1. TlGaCl5F in P1: BLYP TlGaF6–TlGaCl6 mixing energy (R-3 endmembers as reference) 18.17 meV per atom